Computed values

Crystal & Symmetry & System & Functional & Result & experimental value \\
\hline
cubic Ag3 Ge3 P6 Sn2 & I-43m, no. 217 & - & r2SCAN+rVV10 & E$_{form}$ -0.07 eV atom⁻¹ & - \\
orthorhombic ordered Ba$_{0.5}$Sr$_{0.5}$CeAs$_2$ & Imma, no. 74 & temperature: 300, mass of: Sr, mass: 226.0 & Boltzmann equation in PET-OMat, on a structure that the potential relaxed and DFT didn't, with Sr's mass set to 226 & orientationally averaged κ$_{ph}$ at T = 300 K from the BTE with a machine-learned force field and an artificial mass for one element 3.57 W/m·K; lattice thermal conductivity along the most conductive direction at 300 K from the Boltzmann transport equation (machine-learned potential, atomic mass of one element changed) 3.66 W/m·K; smallest eigenvalue of κ$_{lat}$ (MLIP, phonon BTE, T = 300 K, one element's mass altered) 3.47 W/m·K; lattice thermal conductivity anisotropy ratio κ$_{max}$/κ$_{min}$ at 300 K (BTE, machine-learned potential, one element's mass changed) 1.06; average isotopically pure lattice thermal conductivity at 300 K (BTE, machine-learning potential, atomic mass of one element changed) 3.59 W/m·K; mean frequency-normalised phonon broadening at 300 K from Boltzmann transport using an ML force field with one element's atomic mass artificially changed 1.03 % & - \\
tetragonal copper gold tantalum telluride (CuAu$_2$TaTe$_4$) & P-42m, no. 111 & - & hybrid DFT (HSE06) & calculated energy band gap 1.48 eV & - \\
monoclinic ordered Sn$_{0.5}$Ge$_{0.5}$Te & P2$_1$/m, no. 11 & (1 0 0) facet & DFT (r2SCAN) & E$_{surf}$ 0.19 J/m^2 & - \\
orthorhombic ordered Ta$_{0.2}$Nb$_{0.8}$Cd & Amm2, no. 38 & - & DFT (r2SCAN) & E$_{form}$ 0.04 eV atom⁻¹ & - \\
rhombohedral Al1 Ge1 S1 & R-3m, no. 166 & - & hybrid DFT (HSE06) & HSE06 Fermi surface complexity factor for electrons 6.4; m$_e$* (HSE06, lightest direction) 0.47 m0; HSE06 electron effective mass along the heaviest direction 0.86 m0; smallest HSE06-calculated vertical energy difference between the electron band and the next band near the CB edge 0.16 eV; assured N$_v$*K* for electrons (HSE06) 6.4; assured electron density-of-states effective mass (HSE06) 1.89 m0 & - \\
orthorhombic Cs3 I5 Te1 Zr1 & Cmmm, no. 65 & - & r2SCAN+rVV10 & mass per unit volume 4.41 g/cm3; formation energy ΔE$_{cp}$ relative to the most competing phases 70 meV/atom; cohesive energy (E$_{coh}$) 3.28 eV atom⁻¹ & - \\
tetragonal As2 Ni1 O4 & P4$_2$/mbc, no. 135 & (2 1 0) facet & r2SCAN+U & E$_{surf}$ 0.51 J/m^2 & - \\
hexagonal scandium bromide & P6$_3$/mcm, no. 193 & temperature: 300 & r2SCAN+rVV10 & r2SCAN BTE lattice thermal conductivity along c at 300 K 7.80 W/m·K & - \\
La4YCu & Cmcm & - & DFT (r2SCAN) & mean atomic volume 32.8 Å^3/atom & - \\
monoclinic potassium bismuth oxide (K$_{11}$Bi$_5$O$_{12}$) & Cm, no. 8 & - & r2SCAN+rVV10 & mass per unit volume 4.67 g/cm3; formation energy ΔE$_{cp}$ relative to the most competing phases 36 meV/atom; cohesive energy (E$_{coh}$) 3.52 eV atom⁻¹ & - \\
orthorhombic ytterbium aluminum oxide (Yb$_2$Al$_2$O$_5$) & Pnma, no. 62 & - & DFT (r2SCAN) & mass per unit volume 7.75 g/cm3; formation energy ΔE$_{cp}$ relative to the most competing phases 66 meV/atom; cohesive energy (E$_{coh}$) 6.05 eV atom⁻¹ & - \\
cubic actinium phosphide & Fm-3m, no. 225 & temperature: 900, bands: hse06, carriers: electrons, doping: 19 & strained cells' stresses (r2SCAN) & longitudinal elastic constant c$_l$ (input to AMSET) 129 GPa & - \\
rhombohedral As2 Ba1 O8 Sr2 & R-3, no. 148 & temperature: 300 & Boltzmann equation in PET-MAD, on a structure that the potential relaxed and DFT didn't & orientationally averaged κ$_{ph}$ at T = 300 K from the BTE with MLIP force constants 1.96 W/m·K; lattice contribution to the thermal conductivity at 300 K, maximum over all directions (Boltzmann transport, machine-learnt potential) 2.50 W/m·K; κ$_L$ along the lowest-κ direction at 300 K (MLIP, BTE) 1.69 W/m·K; lattice thermal conductivity anisotropy ratio κ$_{max}$/κ$_{min}$ at 300 K (BTE, machine-learned potential) 1.49; average lattice thermal conductivity without isotope scattering at 300 K from the Boltzmann transport equation with a machine-learned interatomic potential 1.96 W/m·K; MLIP-BTE average phonon linewidth normalized by frequency at 300 K 3.34 % & - \\
rhombohedral cesium protactinium oxide (CsPaO$_3$) & R-3, no. 148 & - & hybrid DFT (HSE06) & net magnetic moment μ 0.00 μ_B/atom & - \\
tetragonal zinc gallium tin phosphide (ZnGa$_2$SnP$_4$) & I-42m, no. 121 & - & DD-r2SCANH with spin-orbit coupling & calculated energy band gap 2.04 eV & - \\
Fe10Co3Si11 & P3 & (11-22) surface & DFT (r2SCAN) & E$_{surf}$ 2.18 J/m^2 & - \\
orthorhombic nickel germanide (Ni$_3$Ge$_2$) & Pmmn, no. 59 & - & DFT (r2SCAN) & E$_{form}$ -0.25 eV atom⁻¹ & - \\
tetragonal Al1 Au1 Cu1 Ga1 Te4 & I-4, no. 82 & - & r2SCAN+rVV10 & mean atomic volume 28.2 Å^3/atom & - \\
Sr6Ge3N4 & Ccce & - & DFT (PBEsol) & net magnetic moment μ 0.00 μ_B/atom & - \\
triclinic copper vanadium tungsten oxide (Cu$_3$V$_4$WO$_{16}$) & P-1, no. 2 & - & r2SCANh & mean atomic volume 10.2 Å^3/atom & - \\
KAsS2 & Cc & - & r2SCAN+rVV10 & mass per unit volume 2.71 g/cm3; formation energy ΔE$_{cp}$ relative to the most competing phases -26 meV/atom; cohesive energy (E$_{coh}$) 3.32 eV atom⁻¹ & - \\
cubic Li1 Po4 Te3 & Pm-3m, no. 221 & - & r2SCAN+rVV10 & mass per unit volume 7.65 g/cm3; formation energy ΔE$_{cp}$ relative to the most competing phases 33 meV/atom; cohesive energy (E$_{coh}$) 2.55 eV atom⁻¹; density of states at the Fermi level 0.42 per eV per atom & - \\
hexagonal rhenium boride (ReB) & P-6m2, no. 187 & - & DFT (PBEsol) & mass per unit volume 15.63 g/cm3; formation energy ΔE$_{cp}$ relative to the most competing phases 47 meV/atom; density of states at the Fermi level 0.27 per eV per atom & - \\
triclinic Ge2 Hg1 O7 Si2 & P-1, no. 2 & gap: HSE06, wavelength: 589, thickness: 500 & DFT (r2SCAN) & calculated Kane energy at the minimum direct band gap 0.09 eV & - \\
rhombohedral Al2 Ga3 Mn2 Ni8 Si1 & R3m, no. 160 & - & DFT (r2SCAN) & B$_0$ 168 GPa & - \\
tetragonal iron aluminum germanide (FeAlGe) & I4mm, no. 107 & - & DFT (r2SCAN) & E$_{form}$ -0.04 eV atom⁻¹ & - \\
orthorhombic platinum mercury antimonide (Pt$_2$HgSb) & Pbcm, no. 57 & - & DFT (r2SCAN) & E$_{form}$ -0.31 eV atom⁻¹ & - \\
monoclinic iron gold aluminum oxide (FeAu$_2$AlO$_4$) & C2/m, no. 12 & - & r2SCAN+U & G-modulus 63 GPa; Young's modulus (Y) 170 GPa & - \\
cubic Ti-Au-Al compound TiAuAl & F-43m, no. 216 & - & DFT (r2SCAN) & formation energy ΔE$_{cp}$ relative to the most competing phases 42 meV/atom & - \\
TaReTe & F-43m & - & DFT (r2SCAN) & E$_{form}$ 0.11 eV atom⁻¹ & - \\
ilmenite-type lithium tantalate & R-3, no. 148 & - & DFT (r2SCAN) & B$_0$ 93 GPa & LiTaO3 (R3c): bulk modulus 125.9 GPa (single crystal, 298 K, constant E, Reuss value from measured single-crystal elastic constants) \\